Crystal & Space group & System & Method & Distance between La and its nearest O neighbour [Å] & Bond-stretching force constant k between La and its nearest O neighbor [eV/Å²] & d(La–O) for the 2nd–3rd nearest O atoms [Å] & k$_{stretch}$(La–O) for the 2nd–3rd closest O atoms to La [eV/Å²] & Lanthanum–oxygen separation for the 4th to 5th closest neighbouring oxygen atoms [Å] & La–O stretching force constant for the 4th to 5th nearest O atoms [eV/Å²] \\
\hline
beta-Ga$_{2}$O$_{3}$ & C2/m, no. 12 & lanthanum-on-gallium substitution, Ga_oct site, q = 0 & HSE06 & 2.23 & 9.0 & 2.25 & 8.5 & 2.42 & 4.0 \\